Pd₂Ni₆N, thin (111)-oriented layer, ~8 Å thick, indexed on the ordered crystal's axes, outermost Ni replaced by Cu by r2SCAN => DOS near EF (about ±0.2 eV) 0.695 states/eV per atom, electron spin polarization in an energy window around EF -43.06 %, maximum spin magnetic moment on a single atom 0.572 μB
(11-20) Ag₂PdSn surface in #187, 6.0 Å thin film by r2SCAN (remark: doubtful) => DOS near EF (about ±0.2 eV) 0.451 states/eV per atom